First-principles data

r2SCAN predicts that the CaSc$_4$InN$_3$ (010) surface (No. 63) has a surface energy σ of 0.35 J/m2.
r2SCAN+rVV10 predicts that the CsSnTe$_2$ (201) surface (No. 129) has a surface energy σ of 0.08 J/m2.